Calculated properties

Ba₂LaNbO₆ (Fm3̄m) by r2SCAN → rigidity modulus 46 GPa, elastic modulus (E) 124 GPa